Compound & Symmetry & System & Functional & Remark & Formation enthalpy [eV] \\
\hline
Co4GaMn2Si & R-3m & neutral vacancy on the Mn sublattice, supercell size: 32 atoms, reference: pure elements & DFT-r2SCAN & doubtful: it includes the strain energy of another functional's geometry & 2.9 \\
Ge3Ti5 & P6_3/mcm & neutral C interstitial, 32-atom cell, Ti-rich growth conditions & SevenNet-0 (machine-learned potential) & - & -2.2 \\
hexagonal Laves phase CaMg2 & - & neutral Mg-on-Ca antisite defect, 36-atom cell, Mg-rich growth conditions & SCAN & doubtful: it includes the strain energy of another functional's geometry & 0.2 \\
AuGaGeSe4 & I-4 & neutral vacancy on the Se sublattice, supercell size: 35 atoms, reference: pure elements & DFT-r2SCAN & doubtful: it includes the strain energy of another functional's geometry & 1.5 \\
CHfNNb & P-6m2 & neutral vacancy on the Hf sublattice, supercell size: 32 atoms, reference: pure elements & DFT-PBEsol & - & 5.4 \\
AlAsGa3P3 & R3m & neutral vacancy on the Ga sublattice, supercell size: 32 atoms, reference: pure elements & DFT-PBEsol & - & 4.2 \\
PdSSe & P2_1/c & neutral vacancy on the S sublattice, supercell size: 24 atoms, reference: pure elements & DFT-PBE & doubtful: it relaxed to a cell whose proportions differ from the given one's by over 8% & 2.2 \\
GeSi3Ti4 & Fmmm & neutral vacancy on the Si sublattice (next to 2 Ge, 2 Si and 8 Ti), supercell size: 32 atoms, reference: pure elements & rev-vdW-DF2 & doubtful: it includes the strain energy of another functional's geometry & 2.0 \\
Mg2MoO6Ta & R3 & neutral vacancy on the Mo sublattice, supercell size: 40 atoms, reference: pure elements & DFT-PBEsol & not the ground state & 0.1 \\
Mg4S2SeTe & P3m1 & neutral vacancy on the Mg sublattice (next to 3 S and 1 Te), supercell size: 32 atoms, reference: pure elements & DFT-PBE & - & 4.5 \\
Al6N5P & P3m1 & neutral vacancy on the Al sublattice (site 1 of 6), supercell size: 36 atoms, reference: pure elements & DFT-PBEsol & - & 5.9 \\
Sr3Hg2 & P4/mbm & neutral Sr vacancy (6-fold site), 30-atom cell, Sr-rich & DFT-PBE & - & 1.5 \\
wurtzite AlAs & P63mc & neutral Al vacancy, 72-atom cell, Al-rich & r2SCAN+D4 & doubtful: it includes the strain energy of another functional's geometry & 4.7 \\
Ge3Si & P3m1 & neutral vacancy on the Ge sublattice (next to 3 Ge and 1 Si), 36-atom cell, Ge-rich growth conditions & DFT (LDA) & doubtful: it includes the strain energy of another functional's geometry & 2.7 \\
Al2SeS & R3m & neutral Al vacancy (next to 1 Al and 3 Se), 28-atom cell, from the pure elements & MACE-MPA-0+D3(BJ) (machine-learned potential) & - & 1.8 \\
CaPbTe2 & P4/mmm & neutral vacancy on the Te sublattice (next to 4 Ca and 2 Pb), supercell size: 32 atoms, reference: pure elements & MACE-MPA-0 (machine-learned potential) & - & 2.7 \\
titanium monosilicide & Cmmm & neutral B interstitial, 32-atom cell, Si-rich growth conditions & DFT-PBEsol & - & 0.6 \\
MoNbS4 & P-6m2 & neutral S-on-Nb antisite defect, +3% biaxial (0001) strain, 24-atom supercell, elemental reference states & DFT-r2SCAN & doubtful: it includes the strain energy of another functional's geometry & 5.1 \\
CoMgO2 & Pc & neutral vacancy on the O sublattice (next to 3 Co and 1 Mg), supercell size: 32 atoms, reference: pure elements & DFT-r2SCAN & doubtful: it includes the strain energy of another functional's geometry & 4.6 \\
AsBGaSb & R3m & neutral Ga interstitial, supercell size: 28 atoms, reference: pure elements & DFT-PBEsol & doubtful: it includes the strain energy of another functional's geometry & 3.6 \\
HfNb2O6 & P4_2/mnm & neutral vacancy on the Hf sublattice, supercell size: 36 atoms, reference: pure elements & PET-OMat-S (machine-learned potential) & - & 4.1 \\
H6LaO6Y & P-6 & neutral vacancy on the H sublattice (site 2 of 2), supercell size: 28 atoms, reference: pure elements & DFT-PBEsol & - & 2.9 \\
Ge3Pt4Si & Pm & neutral vacancy on the Pt sublattice (site 3 of 4), supercell size: 32 atoms, reference: pure elements & DFT-PBEsol & - & 1.5 \\
Mo4S3Se4Te & P3m1 & neutral Se-on-Mo antisite (site 3 of 4), 36-atom cell, from the pure elements & rev-vdW-DF2 & - & 5.1 \\